B4AlP3As2 [Imm2]
functional: SCAN
calculated energy gap: 0.90 eV

ordered InSe0.5S0.5 [P-6m2]
functional: LDA
calculated energy gap: 0.46 eV

CS2 [P42/mnm], at 1 GPa
functional: HISS
calculated energy gap: 3.68 eV

Ti-V-Mn compound TiV2Mn [Fm-3m]
functional: HSE06
calculated energy gap: 0.00 eV

vanadium nitride V4N [Pm-3m], constrained to the Mn4N lattice
functional: r²SCAN+SOC
calculated energy gap: 0.00 eV

manganese rhodium gold antimonide Mn2RhAuSb2 [P-4m2]
functional: PBEsol+DMFT
calculated energy gap: 0.00 eV

C5H3I2N [Fmm2]
functional: LAK
calculated energy gap: 3.45 eV

ZrTe2 [P63mc]
functional: HSE06
calculated energy gap: 0.00 eV

WV2Ge2Si4 [C2/m]
functional: PBEsol
calculated energy gap: 0.00 eV

NbVZr2Ti4As4 [Amm2]
functional: HSEsol
calculated energy gap: 0.00 eV

Ag4Cd2SiGeSe4Te4 [C2]
functional: M06-2X
calculated energy gap: 3.79 eV

C4H6N2O4 [P-1], 2 GPa
functional: r²SCAN+D3(BJ)-ATM
calculated energy gap: 3.39 eV